Computed values

* orthorhombic ZnSn3O4 (No. 25), free-standing 2D crystal, 2L: r²SCAN+D3(BJ) electron effective mass m* 0.70 m_0